Crystal; Symmetry; System; Functional; Remark; Result; experimental value
HfO2; Pca21; C on O's site next to a vacancy of O, in its lowest form at each charge; DD-r²SCAN; "its two charges lie on unlike sites or axes; not checked against measurements"; "transition level above valence band (0/-2) 4.96 eV; pressure coefficient of the transition level's height above the valence band (0/-2) 5 meV/GPa; pressure coefficient of the transition level's depth below the conduction band (0/-2) 7 meV/GPa"; -
Ru interstitial in a-Si₃N₄; -; averaged over the lowest-energy site in each cell; HSE06 on r²SCAN geometries; "not checked against measurements; a learned potential made the glass; the guest binds to a flaw of the glass in some cells; charge or spin leaves the guest in some cells; an electronic state is unsure; inside a band"; transition level above valence band (+4/+3) -0.53 eV; -
Si2ON2; Cmc21; Au on Si's site; r²SCAN with HSE06 band edges; "spin-orbit coupling matters here, and is left out; less sure for a partly filled d or f shell; an unsure finite-size correction; the host's gap may be too narrow"; "transition level above valence band (-2/-3) 4.34 eV; transition level below conduction band (-2/-3) 2.27 eV; transition level above valence band (-3/-5) 6.13 eV; transition level below conduction band (-3/-5) 0.48 eV"; -
α-GeSe; -; H_Se; G₀W₀@r²SCAN + r²SCAN+rVV10 relaxation energies; "not converged with the cell's size; not checked against measurements"; transition level above valence band (+1/-1) 0.85 eV; -
monoclinic ZrO₂; -; Ruᵢ; HSE06; "a lower state may be missing; less sure for a partly filled d or f shell; a charge may not be stable; an unsure finite-size correction; the carriers may be the host's own; the host's gap may be too narrow; this method missed its lab check"; "transition level above valence band (+5/+4) 0.21 eV; transition level below conduction band (+5/+4) 5.06 eV"; -
3C-SiC; F-43m; interstitial H next to interstitial H, in its lowest form at each charge; HSE06; "the pair may not be bound; not checked against measurements"; "transition level above valence band (+2/0) 0.86 eV; pressure coefficient of the transition level's height above the valence band (+2/0) 12 meV/GPa; pressure coefficient of the transition level's depth below the conduction band (+2/0) -14 meV/GPa"; -
diamond-cubic Ge; #227; Au_Ge; r²SCAN with HSE06 band edges; "an unsure finite-size correction; spin-orbit coupling matters here, and is left out; less sure for a partly filled d or f shell; a charge may not be stable; this method missed its lab check"; "transition level above valence band (+1/0) 0.09 eV; transition level below conduction band (+1/0) 0.67 eV"; Ge (Fd-3m): defect level above the valence band 0.04 eV (for Au, donor), defect level below the conduction band 0.62 eV (for Au, 300 K, donor)
Sb substituting for Te in free-standing monolayer 2H-MoTe₂; -; -; dielectric-dependent range-separated hybrid r²SCAN; such values missed their lab check; "transition level above valence band (+1/0) 0.15 eV; transition level below conduction band (+1/0) 1.75 eV; transition level relative to the vacuum level (+1/0) -5.25 eV; transition level above valence band (0/-1) 0.75 eV; transition level below conduction band (0/-1) 1.15 eV; transition level relative to the vacuum level (0/-1) -4.65 eV"; -
beta-Si₃N₄; -; Feᵢ, μ_tot(q = 0) = 2 μB, μ_tot(q = -1) = 3 μB, q = -1 in a metastable atomic configuration; HSE06; -; "transition level above valence band (0/-1) 5.12 eV; transition level below conduction band (0/-1) 0.65 eV"; -
vacancy of S beside a vacancy of S in the same plane in free-standing monolayer MoSSe (Janus 2H); -; -; r²SCAN+rVV10; such values missed their lab check; "transition level above valence band (-1/-2) 2.26 eV; transition level below conduction band (-1/-2) -0.59 eV; transition level relative to the vacuum level (-1/-2) -3.62 eV"; -
alpha-quartz SiO₂; -; Ptᵢ, N↑ − N↓ equivalent to 0 μB at q = +2 and 1 μB at q = +1; DD-r²SCAN; -; "transition level above valence band (+2/+1) 3.38 eV; transition level below conduction band (+2/+1) 7.20 eV"; -
(NO)_Se in free-standing monolayer 2H-MoSe₂; -; -; r²SCAN+rVV10 + SOC; "the same atoms are lower as another defect; such values missed their lab check"; "transition level above valence band (+1/0) -0.11 eV; transition level below conduction band (+1/0) 1.57 eV; transition level relative to the vacuum level (+1/0) -5.59 eV; transition level above valence band (0/-1) 0.81 eV; transition level below conduction band (0/-1) 0.66 eV; transition level relative to the vacuum level (0/-1) -4.67 eV"; -